At the hybrid DFT (HSE06) level, AlGa3Ti2O10 (Cm) (remark: doubtful: it includes the strain energy of another functional's geometry) shows a ΔH$_{mix}$ relative to Al$_{2}$TiO$_{5}$ (Cmcm) and Ga$_{2}$TiO$_{5}$ (Cmcm) of 3.875 meV/atom.